First-principles data

r²SCAN on HSE06 geometries gives a substitutional iron atom (Fe<sub>C</sub>) in diamond (carbon) (charge -1, spin 1/2, about C3v symmetry, nucleus: C with 4 C at 1.54 to 1.55 Å, 3.04 Å from the atom with the most spin, mean of 3 alike) (remark: in a test radical the isotropic part was over 25% off the all-electron value) an isotropic ¹³C hyperfine coupling constant of 5.83 MHz and an anisotropic ¹³C HFC A<sub>aniso</sub> (A∥ = A<sub>iso</sub> + 2A_aniso) of 0.71 MHz.